Computed values

dimerized Ge(100)-(2×1) with one terminal Ge-H bond per dimer atom, etch step (*Ge)GeI3 → *GeI + GeI2(g) (GeI2 leaving; once the site has reacted with 2 HI), cell area 1.28 nm² by r2SCAN+rVV10 (remark: its k-points omit Γ, so the gap may be too wide; may include the relief of strain in an etched pit) => highest occupied level of the slab (after the step, with any gaseous product gone, relative to vacuum) -5.13 eV, lowest unoccupied level of the slab (after the step, with any gaseous product gone, relative to vacuum) -3.66 eV
α-cristobalite SiO2(101) with a single-silanol density of 4.9 nm⁻², reaction O-Pd(acac)* + N2H4 → O-Pd(NHNH2)* + Hacac (co-reactant's ligand exchange; following O-H* + Pd(acac)2 → O-Pd(acac)* + Hacac; the grafted Pd is bonded to one O and one OH of the surface), cell area 1.63 nm² by r2SCAN+rVV10 => highest occupied level of the slab (before the step, relative to vacuum) -5.85 eV, lowest unoccupied level of the slab (before the step, relative to vacuum) -3.20 eV, change in the cell's outward dipole (at the transition state, from the surface before the step) 0.05 e Å, Hirshfeld charge of the reacting Pd atom (at the transition state) 0.45 e
a-Si3N4 (4.3 F nm⁻², 4.3 NH nm⁻²), etch step ClF3(g) → ClF2 (on a further N) + F (on the site's own Si), with none of the surface's bonds parted (the first reaction of ClF3 near the Si-N back bond of (*N)SiF3; once the site has reacted with 2 HF), site Si initially bonded to F (1.57 Å), F (1.58 Å), F (1.58 Å) and N (1.67 Å), 1.16 nm² cell by r2SCAN+rVV10 (remark: one patch of a glass that a learned potential made; one site of one small amorphous model; the surface is metastable, as it has a lower form) => highest occupied level of the slab (before the step, relative to vacuum) -6.19 eV, lowest unoccupied level of the slab (before the step, relative to vacuum) -1.97 eV, change in the cell's outward dipole (at the transition state, from the surface before the step) -0.55 e Å, Hirshfeld charge of the reacting Si atom (at the transition state) 0.55 e
uncovered (010) surface of beta-phase Ga2O3, etch step CH2F2(g) → CH2F (on 1 O) + F (on 2 Ga), with the surface's O-Ga formed (CH2F2 breaking its C-F bond), cell area 1.37 nm² by r2SCAN+rVV10 (remark: the surface is metastable, as it has a lower form) => highest occupied level of the slab (before the step, relative to vacuum) -6.44 eV, lowest unoccupied level of the slab (before the step, relative to vacuum) -4.57 eV, change in the cell's outward dipole (at the transition state, from the surface before the step) 0.03 e Å